DFT results

According to r²SCAN+rVV10 with HSE06 band edges, K vacancy in K4BeP2 (space group R-3m) (site 6c at 0 0 0.21) (remark: further charges may be stable) has an acceptor level (0/-1) above Ev of 0.77 eV and an acceptor level (0/-1) below Ec of 1.12 eV.
According to r2SCAN, the (10-11) surface of Cr6C2N (space group P-31m) (ending in Cr over Cr and C) has a scalar surface stress ½ Tr f (positive if tensile) of 0.6 N/m.
According to r2SCAN, the (100) facet of tetragonal TiCuSi₂ (space group P4/nmm) (TiCuSi₂ termination above TiCuSi₂) has a work function of 4.58 eV.
At the r²SCAN with HSE06 band edges level, a boron substitutional on gallium (BGa) in beta-gallium oxide (space group C2/m) (Wyckoff 4i, x = 0.09, y = 0, z = 0.29, growth conditions giving the defect its lowest formation energy) shows a formation energy E_f of the defect with charge +2 for a Fermi level at the top of the valence band of -0.01 eV, a formation energy E_f of the defect with charge +1 for a Fermi level at the top of the valence band of -0.08 eV and a formation energy E_f of the defect with charge 0 for a Fermi level at the top of the valence band of 1.03 eV.
According to r2SCAN, hole self-trapping in rhombohedral RbPt₂S₃ (space group R3̄m) (remark: no self-trapped carrier was found) has an energy gain upon self-trapping of 0.00 eV.
According to r²SCAN with HSE06 band edges, a missing calcium atom (VCa) in orthorhombic Ca₂ZrO₄ (space group Pbam) (growth conditions giving the lowest defect formation energy) (remark: further charges may be stable) has a formation energy E_f of the defect with charge +2 for a Fermi level at the top of the valence band of 2.80 eV, a formation energy E_f of the defect with charge +1 for a Fermi level at the top of the valence band of 3.56 eV, a formation energy E_f of the defect with charge 0 for a Fermi level at the top of the valence band of 4.38 eV, a formation energy E_f of the defect with charge -1 for a Fermi level at the top of the valence band of 4.87 eV and a formation energy E_f of the defect with charge -2 for a Fermi level at the top of the valence band of 6.07 eV.
According to r2SCAN, the (11̄0) facet of triclinic Na₂ZrGe₂O₇ (space group P1̄) (O termination above O) has a surface relaxation Δz of the outer O atoms (relative to the slab center, outward positive) of -0.64 Å.
At the r²SCAN with HSE06 band edges level, Nb on Ti's site in orthorhombic Y2TiO5 (space group Pnma) shows an emission linewidth at 300 K for hole capture by the 0 charge state of 0.64 eV.
At the r2SCAN level, the (101̄0) facet of hexagonal Mn₆Ge₂B (space group P6̄2m) (Mn termination above Ge) shows a scalar surface stress ½ Tr f (positive if tensile) of 1.1 N/m.
According to r2SCAN, the (001) facet of monoclinic Ti₅TaC₅ (space group C2/m) (a half layer of Ti termination above TiC) has a surface energy per unit area of 2.72 J/m2.
According to r2SCAN, the (100) facet of monoclinic Tl₂Zn(SO₄)₂·6H₂O (space group P2₁/c) (O termination above O and TlH) has a surface energy per unit area of 0.21 J/m2.
According to r²SCAN with HSE06 band edges, a hydrogen interstitial defect (Hᵢ) in trigonal BiB₂O₄F (space group P3₂) (growth conditions giving the lowest defect formation energy) (remark: further charges may be stable) has a formation energy E_f of the defect with charge +1 for a Fermi level at the top of the valence band of -1.89 eV, a formation energy E_f of the defect with charge 0 for a Fermi level at the top of the valence band of 3.13 eV and a formation energy E_f of the defect with charge -1 for a Fermi level at the top of the valence band of 6.29 eV.